Simulation summary

SnCdCu₂Te₂S₂ in Fmm2 was studied in DFT-r2SCAN, where its net moment equals 0.00 μB/atom. Within revTPSS, Sr5In3 in I4/mcm is found to have a net moment of 0.00 μB/atom.